Calculated properties

At the LAK on r2SCAN geometries level, a Ga atom (bonded to 5 O; 3.95 Å from the defect) at an O vacancy (charge 0; the missing O was bonded to 1 Ga and 2 Zn; nearest metals Zn at 1.8 Å, Zn at 2.4 Å, Ga at 3.5 Å, Zn at 3.6 Å and Zn at 3.6 Å) in InGaZnO₄ with an amorphous structure (remark: such values missed their lab check; a learned potential made the glass; it may ionize in a larger cell; includes a lasting rearrangement of the glass; the sign means little, as η is near 1) shows a quadrupole coupling C_Q of ⁷¹Ga of 14.4 MHz.